First-principles data

- bare, unpassivated NiSi(010) (space group No. 62, Pnma setting, b shortest), surface Si atom (bonded to 4 Ni and Si, and to Cl and Zr of the adsorbate; level with the adsorbate-free surface's top heavy atom) beside intact adsorbed ZrCl4, θ = 0.89 nm⁻²: r2SCAN+rVV10 (remark: the thin slab distorts; the surface is metastable, as it has a lower form; a bond of the surface opens) minimum Si–Ni bond length 2.23 Å, d_max(Si–Ni) 2.40 Å, d(Si–Si) 2.41 Å, substrate–adsorbate bond distance d(Si–Cl) 2.18 Å, substrate–adsorbate bond distance d(Si–Zr) 3.04 Å